Formula  Space group  System  Functional  Remark  Formation energy per atom [eV per atom]  lab value
manganese monoboride  I4_1/amd  -  PET-OMat-S (machine-learned potential)  -  -0.52  MnB (Pnma): formation enthalpy = -75.3 kJ/mol (298 K)
Cu4In3Sb  Cmmm  -  r2SCAN  -  0.21  -
BaBiBrCa  R-3m  -  HSE06  doubtful: it includes the strain energy of another functional's geometry  -1.61  -
RuSi2  P4/mmm  -  WC  -  -0.44  RuSi2 (phase not stated): formation enthalpy = -16 kcal/mol, or -0.231 eV/atom (298 K)
Mo3NbCN2  Imm2  -  r2SCAN  -  -0.46  -
As2Ca3Cu3Sb  P-62m  -  PBEsol  -  -0.72  -
B4CrLa  Cmmm  -  PET-OMat-S (machine-learned potential)  -  -0.46  -
Al5As4InSb2  P3m1  -  HSE06  doubtful: it includes the strain energy of another functional's geometry  -0.45  -
C7H5NS5  P-1  -  rVV10  -  0.05  -
CdLiPtV  F-43m  -  RPA@r²SCAN  -  -0.27  -
Mg5Sr  P6/mmm  -  PBEsol  -  -0.05  -
InSr  R-3m  started as R-3m  MS1  -  -0.38  -
AlKTe2  Cccm  -  PBEsol+D3  doubtful: it includes the strain energy of another functional's geometry  -0.71  -
V4Nb2MoWS16  Amm2  -  rVV10  -  -1.01  -
CdO6Zn5  P3m1  -  LAK  doubtful: it includes the strain energy of another functional's geometry  -1.69  -
HgPb3S3Se  R3m  -  rMS-RPBEl  doubtful: it includes the strain energy of another functional's geometry  -0.27  -